DFT results

amorphous 1:2:1 indium-gallium-zinc oxide, O atom (bonded to 1 In, 2 Ga and 1 Zn; 3.65 Å from the defect) at an O vacancy (charge +2; the missing O was bonded to 1 In and 2 Zn; nearest metals Zn at 2.0 Å, In at 2.0 Å, Zn at 2.1 Å, Ga at 3.5 Å and In at 3.7 Å) by HSE06 on r2SCAN geometries (remark: such values missed their lab check; a learned potential made the glass; includes a lasting rearrangement of the glass) → C_Q(¹⁷O) -2.62 MHz
amorphous indium gallium oxide with an atomic In:Ga ratio of 2:1, O atom (neighbours Ga at 1.88 Å (which has 4 O), In at 2.06 Å (4 O), In at 2.08 Å (5 O); 2.71 Å from the defect) at an O vacancy holding one H (charge +1; as H on metal; the missing O was bonded to 4 In; nearest metals In at 2.2 Å, In at 2.2 Å, In at 2.5 Å, In at 2.6 Å and Ga at 3.6 Å) by HSE06 ΔSCF on r2SCAN geometries (remark: not checked against measurements; a learned potential made the glass; without the cell's charged background, about 0.2 eV higher per unit of positive charge) → O 1s binding energy relative to the average for oxygen in the defect-free film 0.26 eV
HfO2, oxygen recoil atom, P2₁/c baddeleyite, a < b < c, β = 99°, CN = 3 (Hf), 192-atom box at 0 K, primary knock-on aimed ~3° off [-100], 59° from any bond direction, straight-line track 1.0 Å from the Hf atom lying 3.4 Å ahead, E_PKA = 42.8 eV, single trajectory by r2SCAN molecular dynamics (remark: the pseudopotentials are a few % off in the closest collision) → PKA displacement at t = 2.48 fs 0.56 Å, PKA displacement at t = 3.98 fs 0.88 Å, PKA displacement at t = 5.53 fs 1.20 Å, PKA displacement at t = 8.27 fs 1.73 Å, PKA displacement at t = 12.55 fs 2.40 Å, PKA displacement at t = 18.43 fs 2.44 Å
(0001)-oriented β-Si3N4 covered by NH2 and NH species at respective areal densities of 6.0 and 6.0 per nm², etch step (*N)SiF3 + COF2(g) → *N(COF) + SiF4(g) (COF2 breaking the last Si-N back bond; once the site has reacted with 2 HF; the site also has a dative bond), periodic slab with a lateral area of 1.50 nm² by HSE06-D3(BJ)//r2SCAN+rVV10 (remark: the reference surface relaxed to a lower form) → calculated band gap of the thin slab before the reaction step, including surface states 4.73 eV, energy of the highest occupied state of the initial slab, referenced to vacuum -5.71 eV, vacuum-aligned LUMO level of the starting slab -0.98 eV
monolayer of WS2, one impact of a neutral 15 eV Ar atom, incident along the normal, aimed at a point 0.1 Å from the middle of the widest gap between the top atoms, on a line that passes 1.73 Å from S at the top and 1.87 Å from S at the top, slab at 0 K by r2SCAN molecular dynamics (remark: one trajectory, not a mean) → E_kin of the remaining atoms at the final time step (177 fs) 4.32 eV, net potential energy gained by the end of the 177 fs simulation 2.45 eV, time-integrated power lost through damping to the surrounding solid at the end of the 177 fs trajectory 0.06 eV
(001)-oriented polar orthorhombic Hf0.5Zr0.5O2 (space group Pca2_1) between short-circuited (110)-oriented tungsten electrodes, 8-cation-layer film, cation-ordered, strained bcc W electrodes matching the film, abrupt single domain, cubic fluorite taken as zero polarization, Ta in place of W in the top electrode's first plane, the top interface at the tail of P by TASK on r2SCAN+rVV10 geometries (remark: not checked against measurements) → out-of-plane electric field in the film (negative when opposite to the polarization) 4.2 MV/cm
amorphous In-Ga oxide (In:Ga = 3:1), O atom (bonded to 3 In and 1 Ga; 3.43 Å from the defect) at interstitial H (charge -1; as a hydroxyl; nearest metals Ga at 2.3 Å, In at 2.7 Å, In at 2.8 Å, In at 2.9 Å and In at 3.1 Å) by DFT-r2SCAN (remark: such values missed their lab check; a learned potential made the glass; metals trap two of the electrons, and in HSE06 such forms are almost never as stable as charge +1; includes a lasting rearrangement of the glass) → C_Q(¹⁷O) 2.43 MHz, asymmetry parameter η of the electric field gradient tensor 0.82
gas-phase reaction MoO2(OH)Br + H2O → MoO2(OH)2 + HBr by ωB97X-D3(BJ) → ΔS of reaction at 1 bar and 298 K -10.0 J/(mol K), zero-point energy difference (products minus reactants) -8.0 kJ mol⁻¹
one Cd atom on suspended single-layer 1T-ZrS2 with a closest-spaced pair of V_S, one per face, TS for passing through the sheet by r2SCAN+rVV10 → distance of the atom from the monolayer mid-plane 0.04 Å, Bader charge of Cd -0.02 e, Cd magnetic moment (Hirshfeld) 0.00 μ_B, N↑ − N↓ 0.0 μ_B, shortest Cd–S interatomic distance 2.63 Å, shortest Cd–Zr interatomic distance 2.69 Å
amorphous indium zinc oxide with an atomic In:Zn ratio of 1:5, pristine structure by HSE06 on r2SCAN geometries (remark: such values missed their lab check; a learned potential made the glass) → site-averaged absolute NQCC (C_Q) of O-17, mean across 6 quenched structures 2.51 MHz, lowest per-sample mean magnitude of the ¹⁷O nuclear quadrupole coupling constant C_Q across 6 quenched samples 2.41 MHz, ¹⁷O ⟨abs(C_Q)⟩ (max over 6 quenched cells) 2.65 MHz, 1σ spread of the average magnitude of the ¹⁷O nuclear quadrupole coupling constant (C_Q) over 6 quenched structures 0.09 MHz, average absolute ⁶⁷Zn quadrupole coupling constant C_Q over 6 quenched models 20.5 MHz, minimum mean magnitude of the ⁶⁷Zn nuclear quadrupole coupling constant C_Q over 6 quenched samples 19.4 MHz
MgAl2O4 spinel [#227], K replacing Mg by DFT-HSE06 (remark: the host's gap may be too narrow; not checked against measurements) → (-/0) level relative to the valence band maximum 1.45 eV, (-/0) level's depth below the conduction band minimum 5.73 eV
Me2Al(OiPr) on bare Pd(111), associative (non-dissociative) adsorption at 0.95 nm⁻² by r2SCAN+rVV10 (remark: partly dissociated, with a bond stretched by over 18%) → q_ads (Bader, net) 0.62 e, adsorption-induced work function change -0.89 eV
amorphous In-Ga-Zn oxide (In:Ga:Zn = 2:3:1), Zn atom (neighbours O at 1.88, 1.94, 1.97 and 2.07 Å; nearest metal Zn at 2.65 Å; 2.69 Å from the defect) at interstitial H (charge +1; as a hydroxyl; nearest metals Zn at 2.5 Å, In at 2.7 Å, Zn at 2.7 Å, In at 2.8 Å and Ga at 3.1 Å) by r2SCAN ΔSCF (remark: not checked against measurements; a learned potential made the glass; includes a lasting rearrangement of the glass; without the cell's charged background, about 0.2 eV higher per unit of positive charge) → Zn 2p binding energy relative to the average for zinc in the defect-free film -0.23 eV
amorphous indium zinc oxide with an atomic In:Zn ratio of 1:1, Zn atom (bonded to 3 O; to 4 O without the defect; 2.45 Å from the defect) at interstitial H (charge +1; as a hydroxyl; nearest metals Zn at 2.5 Å, In at 2.6 Å, In at 2.6 Å, In at 2.7 Å and In at 3.1 Å) by DFT-r2SCAN (remark: not checked against measurements; a learned potential made the glass; includes a lasting rearrangement of the glass; without the cell's charged background, about 0.2 eV higher per unit of positive charge; with the core hole its sign may differ) → Zn 1s binding energy shift without final-state effects, relative to the Zn average in the defect-free film 0.56 eV, Zn 1s binding energy shift in the initial-state approximation, relative to the same atom without the defect 0.36 eV
Zn atom inserted into amorphous Ta40W35Si25, relaxed from the largest voids, site-averaged by RPBE on r2SCAN geometries (remark: not checked against measurements; a learned potential made the glass; the glass settled further at some sites) → heat of solution relative to bulk Zn 0.91 eV
SiH3 adsorbed on Si-terminated IrSi(011) (axes b < a < c) precovered with 7.6 Si per nm², 1.57 nm² cell by r2SCAN+rVV10//rev-vdW-DF2 (remark: the same calculation in rev-vdW-DF2 missed its lab check on clean surfaces; an adsorbed state may be short-lived) → adsorption energy difference from the bare surface (positive if weaker) 0.85 eV
Pb adatom on free-standing single-layer 1T-PtSe2 with a V_Pt monovacancy by rev-vdW-DF2 on r2SCAN+rVV10 geometries (remark: not checked against measurements; the atom pulls one of the sheet's from its place; leaving the opening costs more) → Ea for penetration of the sheet from above, from the landing site 0.99 eV, Ea for penetration of the sheet from below, from the landing site 1.04 eV
SiC [#186], Si-site B at the C core of the vacancy-type Frank partial dislocation, 4H polytype, b = 1/4[0001], line direction ⟨11-20⟩, fault plane (0001), lowest-energy core found, one defect every 12.3 Å along the line by DFT-r2SCAN (remark: this method missed its lab check in Si) → defect–dislocation binding energy at EF = EV + 0.57 eV, positive for attraction 2.83 eV, defect–dislocation binding energy at EF = EV + 1.74 eV, positive for attraction 1.10 eV
elementary step C2H6* → 2CH3* on the Pt(111) surface by RPBE//rev-vdW-DF2 (remark: not checked against measurements) → ΔE of reaction with adsorbates at infinite separation 0.22 eV
a shorted capacitor of wurtzite Al0.86B0.14N (0001) between V-ended VN(111) electrodes, 8 cation planes thick, ordered alloy with zigzag chains of the rarer cation, rock-salt VN strained to fit the film, single domain, planes counted from the interface that the polarization points away from by r2SCAN+rVV10 (remark: not checked against measurements; an interface reacted) → cation–anion polar displacement along the film normal in cation plane 1 0.62 Å, cation–anion polar displacement along the film normal in cation plane 2 0.56 Å, cation–anion polar displacement along the film normal in cation plane 3 0.56 Å, cation–anion polar displacement along the film normal in cation plane 4 0.56 Å, cation–anion polar displacement along the film normal in cation plane 5 0.56 Å, cation–anion polar displacement along the film normal in cation plane 6 0.57 Å
Na at an W site in a-W50Si20N30, site average by RPBE on r2SCAN geometries (remark: not checked against measurements; a learned potential made the glass; some hops differ from the host atom's; only 1 site gave a value; sites were chosen for an easy hop of the host's atom) → difference in vacancy-mediated diffusion activation energy from W self-diffusion, taken as barrier difference less vacancy binding energy -1.08 eV
gas-phase formation of TiH(CH3)Cl2 and SiCl(CH3)3 from Ti(CH3)Cl3 and SiH(CH3)3 via ligand exchange by ωB97X-D3(BJ) → length of the first reactant's titanium–chlorine bond undergoing reaction 2.17 Å, Mayer bond order of the reacting Ti-Cl bond in the first reactant 1.15, Hirshfeld stockholder charge of the first reactant's titanium atom 0.45 e, Si–H bond length (reacting bond, second reactant) 1.49 Å, Mayer bond order (MBO) of the reactive Si–H bond in the second reactant 0.94, Hirshfeld atomic charge q(Si) in the second reactant 0.36 e
three-coordinated Si defect (2 × Si, 1 × O neighbors) near the interface of Si(001) with SiO2, 1.2 Å into the Si from interface 1, total charge +1, reaction: Si-H + H in a bond of the channel → bare Si + H2 by DFT-r2SCAN (remark: one path at one site in one model; the reactants have a lower arrangement; the same calculation in HSE06 missed its lab check) → activation energy of the forward reaction 1.11 eV, reaction energy, ΔE 0.39 eV
diamond-cubic Ge, substitutional B, q = -1 by PBEsol (partly with r2SCAN force constants) + T-matrix (remark: not checked against measurements; from a small supercell, whose images affect the defect strongly; the host's gap nearly or wholly closes in this functional) → lowest resonance frequency of phonon scattering from scattering phase shifts, sharp and broad resonances alike 3.5 THz
Nb at an Ir site in a-Ir45Ta55, site average by DFT-r2SCAN (remark: a learned potential made the glass) → Bader charge of Nb 0.83 e, Bader region volume of the Nb atom 13.9 Å³, Nb magnetic moment 0 μ_B, nearest-neighbour distance from Nb 2.59 Å
free-standing (101) slab of polar orthorhombic (Pca21) ZrO2 with 8 cation layers, P ∥ c, 1 O²⁻ per 37 Å² moved from the −P face to the +P face by r2SCAN+rVV10 (remark: not checked against measurements; the bare film is only metastable) → ΔIP vs. bare film (bulk VBM reference, mean of both surfaces) -0.64 eV
fluorine substituting for oxygen in amorphous InGaZnO4 with a low density of 5.24 g/cm³, O site with d(O–Ga) = 1.91 Å, d(O–Zn) = 1.95 Å, d(O–In) = 2.17 Å in the defect-free cell by HISS (remark: a learned potential made the glass; not checked against measurements; one site in one model) → Fermi level, counted upwards from the conduction band minimum, at which the ion takes two electrons and parts into a neutral O vacancy and a distant ion (charge +1) -0.05 eV
unpassivated, adsorbate-free Ge(001) surface, 2×1, reaction SbH3(g) → SbH2* + H* (dissociative adsorption; SbH2 goes to the Ge atom and H to the Sn atom) at the two atoms of one dimer (bare Ge and bare Sn), 2.56 nm² slab cell by transition-state theory on rev-vdW-DF2//r2SCAN+rVV10 (remark: r2SCAN+rVV10 missed its lab check on barriers; a barrierless path may exist; a lower path may exist) → log10 of the gas-surface reaction rate in s⁻¹ per free site at a reactant gas pressure of 1 Torr and 300 °C 0.9, log10 of the gas-surface reaction rate in s⁻¹ per free site at a reactant gas pressure of 1 Torr and 400 °C 1.1, log10 of the gas-surface reaction rate in s⁻¹ per free site at a reactant gas pressure of 1 Torr and 500 °C 1.2, log10(k/s⁻¹) from the adsorbed state at 300 °C 6.2, log10(k/s⁻¹) from the adsorbed state at 400 °C 7.1, log10(k/s⁻¹) from the adsorbed state at 500 °C 7.8
amorphous indium gallium oxide with an atomic In:Ga ratio of 1:1, O atom (bonded to 2 In and 1 Ga; 2.71 Å from the defect) at an O vacancy (charge +2; the missing O was bonded to 3 In and 1 Ga; nearest metals In at 2.4 Å, In at 2.5 Å, Ga at 2.7 Å, In at 2.7 Å and Ga at 3.2 Å) by DFT-r2SCAN (remark: not checked against measurements; a learned potential made the glass; the structure isn't a minimum in HSE06; without the cell's charged background, about 0.2 eV higher per unit of positive charge; with the core hole its sign may differ) → O 1s binding energy shift without final-state effects, relative to the O average in the defect-free film -0.66 eV, O 1s binding energy shift in the initial-state approximation, relative to the same atom without the defect -0.06 eV
α-quartz SiO2 [#154], Zr replacing Si neighboring Sn replacing Si, most favourable atomic arrangement for each defect charge by DFT-HSE06 (remark: the pair may not be bound; not checked against measurements) → ΔEf (q = 0) at a hydrostatic volume change ΔV/V0 = -1.5% 111 meV, ΔEf (q = 0) at a hydrostatic volume change ΔV/V0 = +1.5% -102 meV, change in defect formation energy at -2% biaxial strain in the (001) plane for charge state 0 290 meV, change in defect formation energy at +2% biaxial strain in the (001) plane for charge state 0 -268 meV, formation energy at -1% strain under [100] uniaxial stress relative to the unstrained crystal, charge state 0, energetically most favourable orientation 32 meV, formation energy at +1% strain under [100] uniaxial stress relative to the unstrained crystal, charge state 0, energetically most favourable orientation -100 meV
bare InP(110), reaction InMe3 → InMe2* + Me* (dissociative adsorption), 1.47 nm² cell by r2SCAN+rVV10 (remark: this method missed its lab check on barriers; a lower path may exist; no saddle was found; the barrier from the intact adsorbed state is unknown) → Ea (relative to the path's starting point) 0.00 eV
alpha-quartz GeO2 [P3121], Fe migration by the interstitial mechanism, path: the lowest for long-range travel along one line, charge +2 by DFT-HSE06 (remark: a rival form or path lies close; not checked against measurements) → volume of migration, defined as +∂Em/∂p 8.0 Å³